DFT-PBE run on Co₃Pd₅Ni₂ [P3m1, No. 156] finished: DOS within ~0.2 eV of EF = 1.355 states/eV per atom, degree of spin polarisation around EF = -67.84 %, maximum atom-resolved spin moment = 2.014 μ_B
DFT-PBE run on Zr2PtNiSi4 [Pm], -1% biaxial strain in the (001) plane finished: DOS within ~0.2 eV of EF = 0.276 states/eV per atom, strain-induced change in total energy = 2.156 meV atom⁻¹, average in-plane stress (σxx + σyy)/2 (tensile > 0) = -2.249 GPa
r2SCAN+rVV10 run on MnP-type rhodium monogermanide, +2.4% strain applied along the [100] axis finished: DOS within ~0.2 eV of EF = 0.434 states/eV per atom
DFT-PBE run on rock-salt TiN [Fm-3m] finished: DOS within ~0.2 eV of EF = 0.407 states/eV per atom, average band velocity magnitude at EF = 7.264 10⁵ m/s